Computed values

- PdHf10C8S4 (space group #10): r2SCAN density 10.69 g/cm^3, E_hull (compound itself excluded from the hull) 70 meV/atom, atomisation energy per atom 7.29 eV per atom, total DOS at the Fermi energy 0.19 per eV per atom
- SrPdF4 (space group I4/mcm): HSE06 calculated minimum direct band gap 3.61 eV
- ZnMg2Cu3Cs3Te6 (space group #44): r2SCAN net magnetic moment μ 0.00 μB per atom
- In2Sc3KSe6 (space group #12), start: r²SCAN: GW (G0W0 from r2SCAN) calculated E_gap 1.49 eV